LaIrInGa4 (P4/mmm) by r2SCAN meta-GGA => electron occupation of the 4p subshell per gallium atom 1.9, occupied Ga 4p band centre relative to EF -3.51 eV
C2H14N6O6P2Zn (Fdd2) by r²SCAN+rVV10 => electron occupation of the 2p subshell per oxygen atom 5.1, occupied O 2p band center relative to the valence band maximum -2.66 eV, electron occupation of the 2p subshell per nitrogen atom 4.2, occupied N 2p band center relative to the valence band maximum -4.76 eV, electron occupation of the 1s subshell per hydrogen atom 0.6, occupied H 1s band center relative to the valence band maximum -6.62 eV
Zr4AgAuN2 (Amm2) by r2SCAN meta-GGA => electron occupation of the 2p subshell per nitrogen atom 4.1, occupied N 2p band centre relative to EF -5.16 eV
MoGaB (Cmcm) by r2SCAN meta-GGA => electron occupation of the 2p subshell per boron atom 2.4, occupied B 2p band centre relative to EF -5.78 eV
Cs3Cd2SnF9 (P-3m1) by r2SCAN meta-GGA => electron occupation of the 5p subshell per tin atom 0.7, occupied Sn 5p band center relative to the valence band maximum -5.10 eV, electron occupation of the 2p subshell per fluorine atom 5.8, occupied F 2p band center relative to the valence band maximum -3.86 eV
CsTlTiF6 (P312) by r2SCAN meta-GGA => electron occupation of the 3d subshell per titanium atom 1.7, occupied Ti 3d band center relative to the valence band maximum -3.63 eV, electron occupation of the 2p subshell per fluorine atom 5.6, occupied F 2p band center relative to the valence band maximum -2.46 eV
MoCr5Ge2 (P-4m2) by r2SCAN meta-GGA => electron occupation of the 4p subshell per germanium atom 3.0, occupied Ge 4p band centre relative to EF -4.48 eV
InCr2Te4 (Fd-3m) by r²SCAN+rVV10 => electron occupation of the 5s subshell per indium atom 1.2, occupied In 5s band centre relative to EF -6.50 eV, electron occupation of the 5p subshell per indium atom 1.7, electron occupation of the 3d subshell per chromium atom 4.8, occupied Cr 3d band centre relative to EF -2.61 eV, electron occupation of the 5s subshell per tellurium atom 1.7
Ba2PuO2(AsO4)2 (C2/m) by r²SCAN+U => electron occupation of the 4s subshell per arsenic atom 0.5, occupied As 4s band center relative to the valence band maximum -7.52 eV, electron occupation of the 4p subshell per arsenic atom 1.2, occupied As 4p band center relative to the valence band maximum -4.11 eV, electron occupation of the 2p subshell per oxygen atom 4.8, occupied O 2p band center relative to the valence band maximum -2.03 eV
Hf4VIr3 (I4/mmm) by r2SCAN meta-GGA => electron occupation of the 5d subshell per hafnium atom 3.0, occupied Hf 5d band centre relative to EF -3.15 eV, electron occupation of the 3d subshell per vanadium atom 4.0, occupied V 3d band centre relative to EF -1.29 eV, electron occupation of the 5d subshell per iridium atom 7.9, occupied Ir 5d band centre relative to EF -3.70 eV
VSb2 (Fddd) by r2SCAN meta-GGA => electron occupation of the 3d subshell per vanadium atom 4.0, occupied V 3d band centre relative to EF -1.86 eV, electron occupation of the 5s subshell per antimony atom 1.7, occupied Sb 5s band centre relative to EF -9.71 eV, electron occupation of the 5p subshell per antimony atom 3.4, occupied Sb 5p band centre relative to EF -3.69 eV
CaNb(BO3)2 (R-3) by r2SCAN meta-GGA => electron occupation of the 4d subshell per niobium atom 2.8, occupied Nb 4d band center relative to the valence band maximum -5.11 eV, electron occupation of the 2p subshell per boron atom 1.0, occupied B 2p band center relative to the valence band maximum -7.66 eV, electron occupation of the 2p subshell per oxygen atom 5.0, occupied O 2p band center relative to the valence band maximum -5.96 eV